r2SCAN meta-GGA run on Au2CuAl (#119) finished: mean Au Bader volume = 20.7 Å3, mean Cu Bader volume = 12.0 Å3, mean Al Bader volume = 7.2 Å3